Computed values

At the DFT (LDA) level, orthorhombic SrSbO2Cl (1 0 0) (Cmcm) (11.3 Å film) shows an electron affinity χ of 4.47 eV.
According to DFT-PBEsol, a neutral H interstitial in ScCu8Sn3 (P3m1) (36-atom cell, from the pure elements) has a formation enthalpy of 0.03 eV.
According to hybrid DFT (HSE06), monoclinic ordered Mo0.375W0.625N (C2/m) (remark: doubtful: it includes the strain energy of another functional's geometry) has a formation energy of -0.24 eV atom⁻¹.
At the DFT-PBEsol level, a neutral S-on-Se antisite (site 7 of 7) in Zn8SSe7 (R3m) (48-atom cell, from the pure elements) shows a formation enthalpy of -0.28 eV.